PW91 gives the lead hafnium titanium oxide Pb₂HfTiO₆ (space group I4mm, tetragonal) (remark: doubtful: it includes the strain energy of another functional's geometry) a mixing enthalpy with respect to P4mm PbTiO₃ and P4mm PbHfO₃ of 14.84 meV atom⁻¹.